{"formula": "K2PbCdO4", "sg": "P2/m", "xc": "DFT (r2SCAN)", "valence-band separation Ev1 − Ev2 [eV]": 0.10}
{"formula": "Mg3Ir3Ga2B", "sg": "P-62m", "xc": "DFT (r2SCAN)", "incompressibility [GPa]": 152}
{"formula": "monoclinic FeTa₂S₆ (iron tantalum sulfide)", "sg": "Cm", "xc": "r2SCAN+rVV10", "second-order elastic constant C46 [GPa]": 2.4}
{"formula": "Pd3Ag8", "sg": "C2/m", "xc": "DFT (r2SCAN)", "unscreened Drude plasma energy [eV]": 6.54, "lowest principal unscreened plasma frequency [eV]": 6.10, "Q_LSP (−ε′/ε″) at 633 nm": 0.67, "opaque-surface solar absorptance α_sol [%]": 29, "light transmittance τv of a 10 nm layer [%]": 38, "width of the photon-energy range with hyperbolic dispersion [eV]": 0.00}
{"formula": "Ce4AmO9", "sg": "Imm2", "xc": "r2SCAN+U", "electronic DOS at the Fermi energy [per eV per atom]": 0.59}
{"formula": "rhombohedral InGaF₆ (indium gallium fluoride)", "sg": "R-3", "xc": "r2SCAN + spin-orbit coupling", "spin splitting of the valence band [meV]": 0.00, "linear spin-splitting coefficient for holes [eV Å]": 0.00, "conduction-band spin splitting [meV]": 0.00, "conduction-band spin-splitting constant α [eV Å]": 0.00}
{"formula": "Fr5AgPoO2", "sg": "P4/mmm", "xc": "r2SCAN+rVV10", "EFG tensor eigenvalue Vzz for Ag [×10²¹ V/m²]": -27.5, "(Vxx − Vyy)/Vzz at the Ag site": 0.00, "EFG tensor eigenvalue Vzz for Po [×10²¹ V/m²]": 2.21, "(Vxx − Vyy)/Vzz at the Po site": 0.00, "EFG tensor eigenvalue Vzz for O [×10²¹ V/m²]": 8.93, "(Vxx − Vyy)/Vzz at the O site": 0.00}
{"formula": "tetragonal intermetallic Ti₃Ru₂", "sg": "P4/mmm", "xc": "DFT (r2SCAN)", "ε2 at 3 eV excluding the intraband (Drude) term": 26, "ε2 at 5 eV excluding the intraband (Drude) term": 13}